Calculated properties

With MACE-MPA-0 (machine-learned potential), we obtain for hafnium titanium vanadium oxide (HfTiV₂O₈) (#3) (-1.6% biaxial strain in the (001) plane) an energy relative to the unstrained cell of 4.416 meV/atom and a mean in-plane stress, positive in tension of -3.616 GPa.
Calculations on the Li-Mg-Mn-Pd compound Li₂MgMnPd₄ (#166) (-3.6% biaxial strain in the (0001) plane) with PET-OMat-S (machine-learned potential) yield an energy relative to the unstrained cell of 22.94 meV/atom and a mean in-plane stress, positive in tension of -7.266 GPa.
Calculations on ordered In₀.₇₅Al₀.₂₅N (#8) (+1.5% biaxial strain in the (001) plane) with TPSS yield an energy relative to the unstrained cell of 4.007 meV/atom and a mean in-plane stress, positive in tension of 3.195 GPa.
With GGA-PBEsol, we obtain for BaSnN₂C₂S₂Cl₂ (#6) (+1.6% biaxial strain in the (001) plane) an energy relative to the unstrained cell of 1.274 meV/atom and a mean in-plane stress, positive in tension of 0.658 GPa.
Calculations on ordered InSe₀.₅S₀.₅ (#187) (-1.5% uniaxial strain along [11-20]) with PBE+D3(BJ) yield an energy relative to the unstrained cell of 1.209 meV/atom and a uniaxial stress, positive in tension of -0.917 GPa.
Calculations on AlGa3P4 (P-43m) (+1.5% biaxial strain in the (001) plane) with PET-OMAD-S (machine-learned potential) yield an energy relative to the unstrained cell of 3.311 meV/atom and a mean in-plane stress, positive in tension of 1.739 GPa.
Calculations on tetragonal platinous sulfide (+3% biaxial strain in the (100) plane) with rev-vdW-DF2 yield an energy relative to the unstrained cell of 28.28 meV/atom and a mean in-plane stress, positive in tension of 7.493 GPa.
Calculations on CdHgSTe (#156) (+1% uniaxial strain along [0001]) with PBEsol+D3 yield an energy relative to the unstrained cell of 0.502 meV/atom and a uniaxial stress, positive in tension of 0.550 GPa.
With SevenNet-l3i5 (machine-learned potential), we obtain for RbCuMnS2 (I-4m2) (-0.5% biaxial strain in the (100) plane) an energy relative to the unstrained cell of 0.202 meV/atom and a mean in-plane stress, positive in tension of -0.298 GPa.
Calculations on ordered Cd₀.₇₅Zn₀.₂₅S (#215) (+1% biaxial strain in the (001) plane) with Stillinger-Weber (force field) yield an energy relative to the unstrained cell of 1.749 meV/atom and a mean in-plane stress, positive in tension of 1.165 GPa.
Calculations on cubic BaTiO3 (Pm-3m) (+2.4% biaxial strain in the (110) plane, other dimensions held) with GGA-PBE yield an energy relative to the unstrained cell of 17.07 meV/atom and a mean in-plane stress, positive in tension of 8.524 GPa.
Calculations on tungsten chromium oxide (WCrO₆) (#4) (+3.6% shear strain between [001] and [100]) with GGA-PBEsol yield an energy relative to the unstrained cell of 2.862 meV/atom and a shear stress of 1.958 GPa.